{"compound": "Mo", "method": "PBE", "bulk elastic modulus [GPa]": 260, "experimental value": "bulk modulus = 272.5 GPa (298 K, isothermal)"}
{"compound": "In2GaP3", "space_group": "I-4m2", "system": "Ge substituting for Ga, under -1% of biaxial strain in the (001) plane (on the ordered crystal's own axes), 1 in 5", "method": "PBEsol", "calculated largest gap near EF [eV]": 0.554, "calculated ε(lowest unoccupied) − ε(highest occupied) [eV]": 0.000}